Diethylzinc adsorbed on a full inhibitor layer of butanethiol (bound by BuSH → C4H9S* + ½ H2; 5.9 per nm²) on bare Mo(110) slab (1.54 nm² cell) was studied in r2SCAN+rVV10, where its nearest-neighbor distance from the molecule's Zn to inhibitor H equals 2.79 Å, its vertical distance of the precursor's Zn above the undisturbed layer's highest heavy atom equals 2.8 Å and its sum of the Bader net atomic charges over the adsorbed molecule equals 0.00 e.
Within r2SCAN+rVV10, diethylzinc adsorbed on a full inhibitor layer of (dimethylamino)trimethylsilane (bound by SiMe3(NMe2) + H* → SiC3H9* + C2H7N; 2.5 per nm²) on amorphous HfO2 film surface with an areal OH density of 6.7/nm² (1.19 nm² cell) (remark: one patch of a glass that a learned potential made) is found to have a nearest-neighbor distance from the molecule's Zn to inhibitor H of 2.57 Å, a vertical distance of the precursor's Zn above the undisturbed layer's highest heavy atom of -0.3 Å and a sum of the Bader net atomic charges over the adsorbed molecule of -0.01 e.